We ran TPSS on GaAlO3 (R3m) (-1% biaxial strain in the (0001) plane) and found that its harmonic mean of the directional hole effective masses is 0.788 m_e, its elastic strain energy is 3.602 meV per atom and its ⟨σ$_∥$⟩ (tension positive) is -5.432 GPa.